a-InZnO (In:Zn = 2:1), O atom (bonded to 3 In and 1 Zn at 2.00 to 2.30 Å), non-defective cell, melt-quench realization 8 by HSE06 on r2SCAN geometries (remark: such values missed their lab check; a learned potential made the glass) → nuclear quadrupole coupling constant C_Q of ¹⁷O 1.78 MHz
loss of H⁺ from [Sr(C3H3O4)(H2O)6]⁺ with uptake of H2O, giving neutral [Sr(C3H2O4)(H2O)7] in aqueous solution, ligand, in any protonation state: malonate by ωB97M-V/SMD//B3LYP-D4 with 12 explicit outer waters (remark: this method missed its lab check; the method's mean absolute error on like measurements is 1.6 log units) → acid dissociation exponent at 25 °C 2.9, ΔrG⦵(25 °C) 16.6 kJ/mol
H_i in a-InGaZnO4, 168-atom supercell, sample 4 by r2SCAN + transition-state theory (remark: a learned potential made the glass; the activation energy is too high, to judge by measurements) → log₁₀(D / cm² s⁻¹) in charge state +1 at 100 °C -17.9, log₁₀(D / cm² s⁻¹) in charge state +1 at 200 °C -14.1, log₁₀(D / cm² s⁻¹) in charge state +1 at 300 °C -11.7, log₁₀(D / cm² s⁻¹) in charge state +1 at 400 °C -10.0
reaction AlH3(N(CH3)3)* → AlH3* + N(CH3)3* on Al/Sc-terminated Al3Sc(111) precovered with 6.9 Cl per nm², cell cross-section 1.16 nm^2 by r2SCAN+rVV10//rev-vdW-DF2 (remark: the same calculation in rev-vdW-DF2 missed its lab check on clean surfaces' barriers; an adsorbed state may be short-lived; it may split as it lands; only an estimate, as no saddle converged) → activation energy from the adsorbed reactant 0.83 eV
amorphous In2O3, In atom (bonded to 6 O; 3.09 Å from the defect) at interstitial H (charge -1; as a hydroxyl; nearest metals In at 2.3 Å, In at 2.7 Å, In at 2.7 Å, In at 2.8 Å and In at 3.1 Å) by r2SCAN meta-GGA (remark: such values missed their lab check, which had only other elements; a learned potential made the glass; it may ionize in a larger cell; metals trap two of the electrons, and in HSE06 such forms are almost never as stable as charge +1; includes a lasting rearrangement of the glass) → ¹¹⁵In quadrupolar coupling constant C_Q -319 MHz, quadrupole asymmetry parameter η 0.26
aqueous oxidation of the Ge-H bond of GeH(SiH3)2-H (a SiGe cluster model) by H2O2 with NH3, 3 additional explicit water molecules, 1 M preassociated etchant, single-step oxidation by ωB97M-V/SMD//B3LYP-D4 (remark: this method missed its lab check; probably too high, as this functional overestimates saddles with a long O-O bond) → electronic energy of the transition state relative to the separated reactants (Ge-O forms, H-O forms, Ge-H breaks, O-O breaks and H transfer) 107.1 kJ/mol
elementary step HCOOH* → CHOH* + O* over Mo(321) in the presence of 1.2 adsorbed PhEt molecules per nm², 1.67 nm² cell, PhEt: ethylbenzene by rev-vdW-DF2 (remark: this method missed its lab check on clean surfaces' barriers) → activation energy from the adsorbed reactant 0.42 eV, Ea,rev (from separately adsorbed products) 1.58 eV
HCO* on C2H5-precovered Ru(0001), 4.9 C2H5 nm⁻², cell cross-section 1.02 nm^2 by optB88-vdW//rev-vdW-DF2 (remark: the same calculation in rev-vdW-DF2 missed its lab check on clean surfaces; an adsorbed state may be short-lived; the layer has a lower arrangement that the search missed; the search may have missed a lower arrangement of the layer) → ΔE_ads relative to the clean surface (positive = weaker adsorption) 0.08 eV
β-Si3N4 (0001) with 6.0 NH2 and 6.0 NH per square nanometre, in which 6.0 NH2 per square nanometre have been exchanged for Cl, one impact of a neutral 50 eV Ar atom, normal incidence, impact parameters 0.08 Å to H (0.7 Å above the surface) and 0.49 Å to N (0.1 Å below), slab at 0 K, depth measured from the topmost host atom, positive inward by r2SCAN molecular dynamics (remark: one trajectory, not a mean) → projectile–nearest-atom separation at 27.2 fs 1.61 Å, projectile–nearest-atom separation at 27.7 fs 1.62 Å, projectile–nearest-atom separation at 59.5 fs 2.09 Å, projectile–nearest-atom separation at 132.9 fs 2.28 Å, projectile–nearest-atom separation at 194.6 fs 2.47 Å, projectile–nearest-atom separation at 236 fs 3.88 Å
H-modified Al(111) (1.2 H nm⁻² added to the bare surface), recoil ejection of AlH from the surface, kick along the outward normal to the group AlH as a whole, which has 9 Al-Al and 2 H-Al bonds to the surface and whose Al lies 0.86 Å below the highest atom, 0.83 nm² cell at 0 K, one trajectory after a recoil of 4.734 eV, the departing fragment being the kicked atoms with any ligands that hung on them, less any that have broken away by r2SCAN molecular dynamics → spin moment integrated in the departing fragment's atomic spheres at 80.79 fs 0.00 μB, spin moment integrated in the departing fragment's atomic spheres at 99.16 fs 0.08 μB, spin moment integrated in the departing fragment's atomic spheres at 122.45 fs 0.11 μB
germanium-I, tin-fluorine pair (Sn_{Ge}–F_{i}), at the measured lattice, charge +1, C1 but nearly Cs symmetry, local vibrational mode: the 2nd highest of 2 by RPBE → harmonic frequency calculated in the 64-atom host supercell with one k-point 307 cm⁻¹
Si(001)-(2×1):H surface (termination intact outside the sites involved), band of the antisymmetric Si-C stretch of C bonded to four Si (mixed with the rock of SiH2 bonded to C and Cl; the higher in wavenumber of 2 such; one mode per cell) at the reacting site after the step SiH2Cl2(g) → SiH2Cl* + Cl* (at the two atoms of one dimer (bare Si and bare C)), supercell cross-section 2.4 nm² by r2SCAN+rVV10 (remark: the product may have lower forms) → harmonic vibrational frequency 638 cm⁻¹, harmonic vibrational frequency upon H-to-D isotopic substitution 616 cm⁻¹
a-GaZnO (Ga:Zn = 5:1), O atom (bonded to 2 Ga; 2.53 Å from the defect) at an O vacancy (charge 0; the missing O was bonded to 3 Ga; nearest metals Ga at 1.6 Å, Ga at 1.6 Å, Ga at 2.9 Å, Zn at 3.7 Å and Ga at 3.7 Å) by HSE06 on r2SCAN geometries (remark: such values missed their lab check; a learned potential made the glass) → nuclear quadrupole coupling constant C_Q of ¹⁷O -5.23 MHz
AuSn (P63/mmc), NiAs-type structure, in shear on (0001) along [2-1-10], other stresses relaxed by r2SCAN meta-GGA → τ_true at shear strain γ = 1.4% 0.39 GPa, τ_true at shear strain γ = 3.5% 0.94 GPa, τ_true at shear strain γ = 7% 1.77 GPa, τ_true at shear strain γ = 10.5% 2.57 GPa, τ_true at shear strain γ = 14% 3.22 GPa
Se-substituted cubic BN (F-43m) ([Se] = 2.7×10²¹ cm⁻³, 3.12% of N sites), neutral dopants in a periodic supercell, undoped r2SCAN lattice parameters, without SOC by r2SCAN meta-GGA (remark: not checked against measurements) → ΔE of the lowest split CBM level (doped minus undoped) -0.497 eV, lowest-sublevel spectral weight of the split conduction band minimum (CBM) 32 %, change in energy on doping of the second-lowest level arising from the conduction band edge splitting -0.091 eV, spectral weight of the second-lowest sublevel of the split CBM 66 %
amorphous 3:2:1 indium-gallium-zinc oxide, O atom (bonded to 3 In and 1 Ga at 1.97 to 2.22 Å), non-defective cell, melt-quench realization 4 by r2SCAN meta-GGA (remark: such values missed their lab check; a learned potential made the glass) → nuclear quadrupole coupling constant C_Q of ¹⁷O 2.41 MHz, quadrupole asymmetry parameter η 0.32